Calculated properties

We ran DFT-r2SCAN on C2S (space group P21/m) and found that its formation energy is -3.28 eV/atom. Experimentally, Ca2SiO4 (phase not stated) has a formation enthalpy of -2307.5 kJ/mol, or -3.4165 eV/atom (single crystal, 298 K).
When ordered Cd0.5Zn0.5Pd (space group Fm-3m) is calculated with DFT-r2SCAN, the density of states within about 0.2 eV of the Fermi level is 0.383 states/eV per atom and the mean Fermi velocity is 8.461 10⁵ m/s.
When Ta6VFe (space group Cmmm) is calculated with DFT-PBEsol, the density of states within about 0.4 eV of the Fermi level is 0.992 states/eV per atom, the spin polarisation near the Fermi level is 0.36 %, the largest spin moment on one atom is 0.282 μB and the energy relative to the I4/mmm order is -7.327 meV/atom.
When Pt2NiAgCo8 (space group P2/m) is calculated with DFT-HSE06 (remark: doubtful: it includes the strain energy of another functional's geometry), the formation energy is -0.13 eV/atom.
We ran PET-OMat-S (machine-learned potential) on Gd3Si2 (space group P4/mbm) and found that its volume is 24.3 Å³/atom.
We ran PBE0 on magnesium fluorozirconate (space group P4/mmm) (biaxial ε_∥ = +2.4%, (001) plane) and found that its calculated band gap is 2.59 eV.
When Cs2HfO3 (space group Cmce) is calculated with DFT-r2SCAN, the energy relative to the P21/c structure is -23.82 meV/atom.
We ran DD-PBE0 on 4H-zinc(II) sulfide (biaxially strained by +1% in the (11-20) plane, cell otherwise fixed) and found that its calculated band gap is 3.18 eV. In the lab, unstrained ZnS (4H, P63mc) shows a band gap of 3.85 eV.
We ran PET-OMat-S (machine-learned potential) on V6Ni3Pt (space group Amm2) (at p = 8 GPa) and found that its volume is 12.2 Å³/atom.
When Nb4Zn (space group Fmmm) is calculated with DFT-PBEsol, the volume is 16.8 Å³/atom.
We ran PET-OMat-S (machine-learned potential) on ZrAl2 (space group I41/amd) (remark: without LO-TO splitting) and found that its highest zone-center phonon frequency is 322 cm-1.
We ran DFT-r2SCAN on HfRhGe (space group Pnma) and found that its density of states within about 0.4 eV of the Fermi level is 0.586 states/eV per atom, its shear modulus (Hill average) is 87.49 GPa, its Young's modulus (Hill average) is 227.1 GPa, its Poisson's ratio (Hill average) is 0.298, its longitudinal speed of sound in a polycrystal is 5.035 km/s and its transverse speed of sound in a polycrystal is 2.701 km/s.